Calculated properties

bare W(110) surface, bis(cyclopentadienyl)dihydridomolybdenum adsorbed on a full inhibitor layer of butanethiol (bound by BuSH → C4H9S* + ½ H2; 6.1 per nm²), less one molecule per cell,, supercell area 1.48 nm², p_gas = 10 Pa | transition-state theory on optB88-vdW//r2SCAN+rVV10 (remark: not checked against measurements; the reference layer relaxed to a lower form; with estimated vibrations) | base-10 logarithm of the equilibrium fractional coverage of the intact adsorbate at 250 °C, without reactions: -7.0
a-HfO2 slab with 6.7 surface OH per nm², trimethylgallium adsorbed on a full inhibitor layer of butanethiol (bound by BuSH + OH* → C4H9S* + H2O; 3.3 per nm²), supercell area 1.19 nm², p_gas = 10 Pa | transition-state theory on ωB97M-V//r2SCAN+rVV10 (remark: not checked against measurements; one patch of a glass that a learned potential made; with estimated vibrations) | base-10 logarithm of the equilibrium fractional coverage of the intact adsorbate at 250 °C, without reactions: -6.4
clean TiN(100) surface, bis(ethylcyclopentadienyl)ruthenium adsorbed on a full inhibitor layer of acetone (bound by acetone → C3H5O* + ½ H2; 3.4 per nm²), supercell area 1.78 nm², p_gas = 10 Pa | transition-state theory on r2SCAN+rVV10 (remark: not checked against measurements; with estimated vibrations) | base-10 logarithm of the equilibrium fractional coverage of the intact adsorbate at 250 °C, without reactions: -8.4